Compound	Symmetry	Method	Remark	Highest Γ-point phonon frequency [cm-1]
CsNbOBrCl3	P1, #1	r2SCAN	without LO-TO splitting	786